ZrIn3 (I4/mmm, No. 139), (100) slab, 8.4 Å slab by r2SCAN+SOC -> work function 4.20 eV
HfTi2Ga2 (P4/mbm, No. 127), (100) slab, 3.6 Å slab by DFT (PBEsol) -> work function 4.16 eV
Ag5Se2S (Imm2, No. 44), (100) slab, 8.8 Å slab by hybrid DFT (HSE06) (remark: doubtful: the cells may differ in a second way, such as a distortion that only some of them made, so their differences needn't come from the stated change) -> work function 5.61 eV
LuPtAl (Pnma, No. 62), (100) slab, 10.0 Å slab by hybrid DFT (HSE06) -> work function 2.95 eV
Pt2PdTe6 (P-31m, No. 162), (10-10) slab, 12.1 Å slab by HSE12s -> work function 4.99 eV
Sc2RhZn (Fm-3m), (110) surface, 6.9 Å film by hybrid DFT (HSE06) -> work function 3.67 eV
VWMoGe6 (Fmm2, No. 42), (100) slab, 9.3 Å slab by r2SCAN+rVV10 -> work function 4.39 eV
CoPt3 (Pmmm, No. 47), (110) slab, 6.6 Å slab by DFT (PBEsol) -> work function 5.62 eV
SrPtAs, (11-20)-cut slab, slab thickness of about 11 Å, indexed in the ordered cell, Sr atoms nearest the surface replaced with Ca by HISS+SOC -> work function 4.31 eV
Sc2S (P4/nmm, No. 129), (100) slab, 10.8 Å slab by DFT (r2SCAN) -> work function 3.04 eV
Ca2VIr3 (P6_3/mmc, No. 194), (10-10) slab, 4.7 Å slab by vdW-DF-cx -> work function 2.06 eV
hexagonal nickel sulphide, (10-10) slab, 5.9 Å slab by DFT-LDA -> work function 5.44 eV
BaMg2AgZn (I4mm), (100) surface, 4.6 Å film by MS0 -> work function 2.75 eV
ScRh6Ga5 (Cmmm, No. 65), (010) slab, 19.2 Å slab by DFT (r2SCAN) -> work function 4.95 eV
LaAuCu2 (R3m), (11-20) surface, 4.3 Å film by r2SCAN+rVV10 -> work function 3.91 eV
Zr4PtCu (I422), (100) surface, 6.6 Å film by DFT (r2SCAN) -> work function 3.28 eV